compound, symmetry, case, method, remark, result, experiment
Sn4HfS2Se8, "P3m1, trigonal", -, rVV10, -, modulus of rigidity (Hill average) 18.64 GPa; Young's modulus E in the Hill approximation 47.48 GPa; C11 100.2 GPa; C12 28.19 GPa, -
ScGdSb, "P4/nmm, tetragonal", "(001) surface, 8.2 Å film", PBEsol+SOC, -, surface energy per unit area 0.84 J/m², -
NaO2Cl, "C2/c, monoclinic", "(100) surface, 5.8 Å film", HSE06, -, calculated Eg^dir 4.963 eV, -
RhY3Si3, "P-1, triclinic", -, r²SCAN, -, lattice constant a 4.226 Å; lattice parameter b 5.698 Å; c lattice constant 12.86 Å, -
VMo4, C2/m, "(010) surface, 6.6 Å film", PBEsol, -, vacuum work function 4.82 eV, -
TiGe2, "Pnma, orthorhombic", -, r²SCAN, -, lattice constant a 6.078 Å; lattice parameter b 3.633 Å; c lattice constant 8.907 Å; density ρ 6.523 g/cm^3; avg. NN distance rNN 2.593 Å; mean separation ⟨d⟩ between titanium and its 9 closest neighbors 2.734 Å, "TiGe2 (TiSi2 type, Fddd): density = 6.69 g/cm³ (X-ray)"
AlIn3NP3, "Cm, monoclinic", "neutral Al-on-In antisite (Al_{In}) (site 2 of 6), 48-atom cell, from the pure elements", HSE06, doubtful: it includes the strain energy of another functional's geometry, formation energy -1.06 eV, -
W2VCN2, "P-6m2, hexagonal", "Zr replacing W (Zr_{W}), 1 in 8", PBEsol, -, ΔE_sub -1.31 eV, -